{"formula": "O(2×2)/Ru(0001) surface with hcp-site O at 1/4 ML coverage", "case": "O atom (bonded to C, and to Ru of the surface) of intact adsorbed EtCOOH, coverage 0.99 per nm²", "xc": "r²SCAN ΔSCF on r²SCAN+rVV10 geometries", "remark": "not checked against measurements", "core-level O 1s binding-energy shift (relative to O bonded to C in gaseous EtCOOH, after adding the adsorbate-free surface's work function) [eV]": -0.71, "initial-state part of the O 1s shift (relative to O bonded to C in gaseous EtCOOH, after adding the adsorbate-free surface's work function) [eV]": 2.09, "final-state (screening) part of the O 1s shift (relative to O bonded to C in gaseous EtCOOH, after adding the adsorbate-free surface's work function) [eV]": -2.80}
{"formula": "otherwise H-covered Si(110)", "case": "gain peak (mostly the Si-H stretch of SiH bonded to Si) in the infrared difference spectrum (after less before, reacting groups only, field normal to the surface, 20 cm-1 line width) of the step SiH3* → SiH* + H2(g) (at two bonded surface atoms (Si-SiH3 and Si-H)), 1.3 nm² cell", "xc": "r²SCAN+rVV10", "remark": "not checked against measurements; this method's intensities are noisy on Si and Ge, and weak ones by twofold or more; the product may have lower forms", "IR intensity increase ΔI per cell, as one line of the same peak height [km/mol]": 4.8}